Computed values

the fifth transition state in the aqueous cleavage of the Si-O bond of SiF3-OB(OH)3⁻ (a cluster model of borosilicate glass) by HF with H3O⁺, 3 further explicit waters, etchant at 1 mol/L, its parts already together, associative path; at this point: Si-O breaks
functional: ωB97M-V/SMD//B3LYP-D4
Si-O WBO (bond to leaving group): 0.07
intrinsic atomic orbital (IAO) charge on the Si center: 2.04 e
IAO charge on the leaving O: -0.75 e

second transition state in the aqueous cleavage of the Si-O bond of Si(C2H5)(OH)2-OSiH3 (a cluster model of a low-k film or a silane's monolayer) by water, 3 further explicit waters, in pure water, associative path; at this point: Si-O breaks and H transfer
functional: ωB97M-V/SMD//B3LYP-D4
Si-O WBO (bond to leaving group): 0.39
intrinsic atomic orbital (IAO) charge on the Si center: 1.76 e
IAO charge on the leaving O: -0.93 e

reaction intermediate for Si–O bond cleavage by F⁻ in Si(OH)3-OSi(OH)3 (SiO2 cluster model) in aqueous solution, 4 further explicit waters, etchant at 1 mol/L, associative path; at this point: adduct
functional: ωB97M-V/SMD//B3LYP-D4
Si-O WBO (bond to leaving group): 0.57
intrinsic atomic orbital (IAO) charge on the Si center: 1.91 e
IAO charge on the leaving O: -1.05 e
Wiberg bond index of the newly formed Si–F bond: 0.47

first transition state in the aqueous cleavage of the Si-O bond of Si(OH)2-O in the ring Si(OH)2O(Si(OH)2O)3 (a cluster model of SiO2) by HF with H3O⁺, 3 further explicit waters, etchant at 1 mol/L, its parts already together, associative path; at this point: Si-F forms and H transfer
functional: ωB97M-V/SMD//B3LYP-D4
Si-O WBO (bond to leaving group): 0.69
intrinsic atomic orbital (IAO) charge on the Si center: 1.93 e
IAO charge on the leaving O: -1.01 e
Si-F Wiberg bond order (forming bond): 0.23

first intermediate in the aqueous cleavage of the Si-O bond of Si(OH)3-OAl(OH)3⁻ (a cluster model of a silicate of Al) by HF2⁻, 3 further explicit waters, etchant at 1 mol/L, associative path; at this point: adduct
functional: ωB97M-V/SMD//B3LYP-D4
remark: continuum solvation is poor at so high a charge
Si-O WBO (bond to leaving group): 0.74
intrinsic atomic orbital (IAO) charge on the Si center: 1.89 e
IAO charge on the leaving O: -1.08 e
Wiberg bond index of the newly formed Si–F bond: 0.42

third transition state in the aqueous cleavage of the Si-O bond of Si(OH)2F-OH by H3PO4, 3 further explicit waters, etchant at 1 mol/L, associative path; at this point: Si-O breaks
functional: ωB97M-V/SMD//B3LYP-D4
Si-O WBO (bond to leaving group): 0.18
intrinsic atomic orbital (IAO) charge on the Si center: 1.98 e
IAO charge on the leaving O: -0.75 e

the second intermediate in the aqueous cleavage of the Si-O bond of SiF3-OB(OH)2 (a cluster model of borosilicate glass) by HF, 3 further explicit waters, etchant at 1 mol/L, associative path; at this point: adduct
functional: ωB97M-V/SMD//B3LYP-D4
Si-O WBO (bond to leaving group): 0.57
intrinsic atomic orbital (IAO) charge on the Si center: 1.99 e
IAO charge on the leaving O: -0.86 e

third transition state in the aqueous cleavage of the Si-O bond of Si(OH)F2-OSiH3 (a cluster model of SiO2) by water (helped by H2SO4), 3 further explicit waters, etchant at 1 mol/L, its parts already together, associative path; at this point: Si-O breaks
functional: ωB97M-V/SMD//B3LYP-D4
Si-O WBO (bond to leaving group): 0.22
intrinsic atomic orbital (IAO) charge on the Si center: 2.01 e
IAO charge on the leaving O: -0.87 e

the second intermediate in the aqueous cleavage of the Si-O bond of SiF3-OSi(OH)2F (a cluster model of SiO2) by OH⁻, 3 further explicit waters, etchant at 1 mol/L, associative path; at this point: adduct
functional: ωB97M-V/SMD//B3LYP-D4
Si-O WBO (bond to leaving group): 0.66
intrinsic atomic orbital (IAO) charge on the Si center: 2.01 e
IAO charge on the leaving O: -1.03 e

fourth intermediate in the aqueous cleavage of the Si-O bond of Si(OH)3-OB(OH)3⁻ (a cluster model of borosilicate glass) by HF with H3O⁺, 3 further explicit waters, etchant at 1 mol/L, its parts already together, associative path; at this point: adduct
functional: ωB97M-V/SMD//B3LYP-D4
Si-O WBO (bond to leaving group): 0.37
intrinsic atomic orbital (IAO) charge on the Si center: 1.92 e
IAO charge on the leaving O: -0.71 e
Wiberg bond index of the newly formed Si–F bond: 0.51

the third transition state in the aqueous cleavage of the Si-O bond of Si(OH)3-OTi(OH)3 (a cluster model of a silicate of Ti) by water (helped by H3PO4), 3 further explicit waters, etchant at 1 mol/L, associative path; at this point: Si-O breaks and H transfer
functional: ωB97M-V/SMD//B3LYP-D4
Si-O WBO (bond to leaving group): 0.41
intrinsic atomic orbital (IAO) charge on the Si center: 1.87 e
IAO charge on the leaving O: -0.80 e

fourth transition state in the aqueous cleavage of the Si-O bond of Si(OH)2F-OSiH3 (a cluster model of SiO2) by water, 3 further explicit waters, in pure water, associative path; at this point: Si-O breaks
functional: ωB97M-V/SMD//B3LYP-D4
Si-O WBO (bond to leaving group): 0.22
intrinsic atomic orbital (IAO) charge on the Si center: 1.95 e
IAO charge on the leaving O: -0.88 e

fourth transition state in the aqueous cleavage of the Si-O bond of Si(OSiH3)2(OH)-OSiH3 (a cluster model of SiO2) by water (helped by H2PO4⁻), 3 further explicit waters, etchant at 1 mol/L, associative path; at this point: Si-O breaks
functional: ωB97M-V/SMD//B3LYP-D4
Si-O WBO (bond to leaving group): 0.21
intrinsic atomic orbital (IAO) charge on the Si center: 1.89 e
IAO charge on the leaving O: -0.87 e

first transition structure for scission of the Si-O bond of Si(OH)3-OSi(OH)3, a molecular model of SiO2, by the F⁻ ion in water, 4 further explicit waters, etchant at 1 mol/L, associative path; at this point: Si-F forms
functional: ωB97M-V/SMD//B3LYP-D4
Si-O WBO (bond to leaving group): 0.69
intrinsic atomic orbital (IAO) charge on the Si center: 1.91 e
IAO charge on the leaving O: -1.02 e
Si-F Wiberg bond order (forming bond): 0.24

third transition state in the aqueous cleavage of the Si-O bond of Si(C3H7)(OH)2-OSiH3 (a cluster model of a low-k film or a silane's monolayer) by HF with H3O⁺, 3 further explicit waters, etchant at 1 mol/L, its parts already together, associative path; at this point: Si-O breaks
functional: ωB97M-V/SMD//B3LYP-D4
Si-O WBO (bond to leaving group): 0.20
intrinsic atomic orbital (IAO) charge on the Si center: 1.84 e
IAO charge on the leaving O: -0.85 e

first transition structure for scission of the Si-O bond of Si(OH)F2-OSiH3, a molecular model of SiO2, by the F⁻ ion in water, 2 further explicit waters, etchant at 1 mol/L, associative path; at this point: Si-F forms
functional: ωB97M-V/SMD//B3LYP-D4
Si-O WBO (bond to leaving group): 0.76
intrinsic atomic orbital (IAO) charge on the Si center: 2.04 e
IAO charge on the leaving O: -1.02 e
Si-F Wiberg bond order (forming bond): 0.11

intermediate in the aqueous cleavage of the Si-O bond of SiF2-O in the ring SiF2O(SiH2O) (a cluster model of strained SiO2) by acid hydrolysis with H3O⁺, 3 further explicit waters, etchant at 1 mol/L, associative path; at this point: adduct
functional: ωB97M-V/SMD//B3LYP-D4
Si-O WBO (bond to leaving group): 0.46
intrinsic atomic orbital (IAO) charge on the Si center: 1.99 e
IAO charge on the leaving O: -0.97 e

first transition state in the aqueous cleavage of the Si-O bond of Si(OH)3-OAs(OH)2 (a cluster model of arsenic-doped oxide) by HF, 3 further explicit waters, etchant at 1 mol/L, associative path; at this point: Si-F forms
functional: ωB97M-V/SMD//B3LYP-D4
Si-O WBO (bond to leaving group): 0.69
intrinsic atomic orbital (IAO) charge on the Si center: 1.89 e
IAO charge on the leaving O: -0.96 e
Si-F Wiberg bond order (forming bond): 0.22

second transition state in the aqueous cleavage of the Si-O bond of Si(CH3)2(CH2OC(O)(C(CH3)(=CH2)))-OCH3 by OH⁻, 3 further explicit waters, etchant at 1 mol/L, associative path; at this point: Si-O breaks
functional: ωB97M-V/SMD//B3LYP-D4
Si-O WBO (bond to leaving group): 0.16
intrinsic atomic orbital (IAO) charge on the Si center: 1.52 e
IAO charge on the leaving O: -0.72 e

first intermediate in the aqueous cleavage of the Si-O bond of Si(OSiH3)(OH)2-OSiH3 (a cluster model of SiO2) by HF with acetic acid, 3 further explicit waters, etchant at 1 mol/L, its parts already together, associative path; at this point: adduct
functional: ωB97M-V/SMD//B3LYP-D4
Si-O WBO (bond to leaving group): 0.51
intrinsic atomic orbital (IAO) charge on the Si center: 1.90 e
IAO charge on the leaving O: -1.00 e
Wiberg bond index of the newly formed Si–F bond: 0.49

second intermediate in the aqueous cleavage of the Si-O bond of Si(OH)-O at a corner of the prism Si6O9, on the edge between its two triangles, whose other corners bear H (a cluster model of SiO2) by water (helped by H3PO4), 3 further explicit waters, etchant at 1 mol/L, associative path; at this point: adduct
functional: ωB97M-V/SMD//B3LYP-D4
Si-O WBO (bond to leaving group): 0.63
intrinsic atomic orbital (IAO) charge on the Si center: 1.87 e
IAO charge on the leaving O: -1.00 e

the first transition state in the aqueous cleavage of the Si-O bond of SiH(OSiH3)2-OSiH3 (a cluster model of hydrogen silsesquioxane) by acid hydrolysis with H3O⁺, 3 further explicit waters, etchant at 1 mol/L, associative path; at this point: Si-O forms and H transfer
functional: ωB97M-V/SMD//B3LYP-D4
Si-O WBO (bond to leaving group): 0.72
intrinsic atomic orbital (IAO) charge on the Si center: 1.63 e
IAO charge on the leaving O: -1.00 e
Si-O Wiberg bond order (forming bond): 0.35

1st intermediate of aq. Si-O cleavage by HF (Si(OSiH3)3-OH, cluster model for SiO2), 3 further explicit waters, etchant at 1 mol/L, associative path; at this point: adduct
functional: ωB97M-V/SMD//B3LYP-D4
Si-O WBO (bond to leaving group): 0.69
intrinsic atomic orbital (IAO) charge on the Si center: 1.90 e
IAO charge on the leaving O: -0.87 e
Wiberg bond index of the newly formed Si–F bond: 0.46

third intermediate in the aqueous cleavage of the Si-O bond of Si(OPO(OH)2)(OSiH3)2-OSiH3 (a cluster model of SiO2) by H3PO4, 3 further explicit waters, etchant at 1 mol/L, associative path; at this point: adduct
functional: ωB97M-V/SMD//B3LYP-D4
Si-O WBO (bond to leaving group): 0.39
intrinsic atomic orbital (IAO) charge on the Si center: 1.88 e
IAO charge on the leaving O: -0.84 e